{"formula": "CuPt-ordered Ga₀.₅Al₀.₅As", "case": "(11-20) surface plane, slab thickness = 16.0 Å", "xc": "HSE06@PBE", "theoretical band gap [eV]": 1.54}